First-principles data

* Zr$_{3}$VN$_{4}$ (Pm$\bar{3}$m): PBEsol (remark: not the ground state) density of states within about 0.4 eV of the Fermi energy 0.466 states/eV per atom, DOS spin polarization near E$_{F}$ 27.19 %, maximum site-projected spin moment 1.487 μ_B, ΔE$_{mix}$ vs. Fm$\bar{3}$m ZrN and Fm$\bar{3}$m VN 86.44 meV/atom
* Mn4CuO8 (C2/m): r2SCAN density of states within about 0.4 eV of the Fermi energy 0.456 states/eV per atom, DOS spin polarization near E$_{F}$ 25.14 %, maximum site-projected spin moment 3.196 μ_B
* CaRh$_{4}$P$_{3}$ (P4/mmm): SCAN+rVV10 density of states within about 0.4 eV of the Fermi energy 0.345 states/eV per atom
* ζ′-Au$_{5}$Sn: HSE12s density of states within about 0.4 eV of the Fermi energy 0.241 states/eV per atom
* Ta2V3Rh (P63/mmc), Ti substituting for Ta, 1 in 12: BEEF-vdW density of states within about 0.4 eV of the Fermi energy 0.999 states/eV per atom
* Pd$_{6}$CuGa (P4/mmm), neutral Cu vacancy (VCu), simulation box of 32 atoms: SOGGA density of states within about 0.4 eV of the Fermi energy 0.957 states/eV per atom
* RhPt$_{5}$ (P4/mmm), Pt-site Cu (CuPt) (site 3 of 3), 1/45 substitution: rev-vdW-DF2 density of states within about 0.4 eV of the Fermi energy 1.473 states/eV per atom
* YAuSi (P6$_{3}$/mmc), Si-site Sn (SnSi), 1/8 substitution: HSEsol density of states within about 0.4 eV of the Fermi energy 0.335 states/eV per atom
* MnVB$_{6}$ (Cm): LDA density of states within about 0.4 eV of the Fermi energy 0.337 states/eV per atom, DOS spin polarization near E$_{F}$ 7.03 %, maximum site-projected spin moment 0.783 μ_B
* B8 AlP: SCAN+rVV10 density of states within about 0.4 eV of the Fermi energy 0.153 states/eV per atom
* NbVInC (P$\bar{3}$m1), Nb-site Zr ($\mathrm{Zr_{Nb}}$), 1/8 substitution: r2SCAN+rVV10 density of states within about 0.4 eV of the Fermi energy 0.538 states/eV per atom
* Zr3In (P63/mmc): r2SCAN (remark: doubtful: the average over energy may be far from the value at the Fermi level itself, and can even change the other way) density of states within about 0.4 eV of the Fermi energy 0.884 states/eV per atom
* Co$_{2}$NiAl (I$\bar{4}$m2), neutral Ni vacancy (VNi), simulation box of 32 atoms: HSE06 density of states within about 0.4 eV of the Fermi energy 0.342 states/eV per atom, DOS spin polarization near E$_{F}$ -22.08 %, total spin moment per cell 29.69 μ_B, maximum site-projected spin moment 1.918 μ_B
* Ca$_{6}$NbO$_{8}$ (Fm$\bar{3}$m): PBEsol density of states within about 0.4 eV of the Fermi energy 0.371 states/eV per atom
* La$_{2}$PdCuGe$_{2}$ (P$\bar{6}$m2), Ge-site Si (SiGe) (next to 3 Pd), Si doping level: 5.56%: AM05 (remark: doubtful) density of states within about 0.4 eV of the Fermi energy 0.662 states/eV per atom
* La2YSb2 (P4/mbm), neutral C interstitial, 30-atom cell: r2SCAN density of states within about 0.4 eV of the Fermi energy 0.694 states/eV per atom